Computed values

- S_Ni substitutional defect at the (011) twin boundary of MnP-type NiSi, solute coverage of 1.51 nm⁻²: DFT (PBEsol) (remark: not checked against measurements) segregation energy at the most favorable site relative to the corresponding bulk NiSi site, negative if segregating -0.25 eV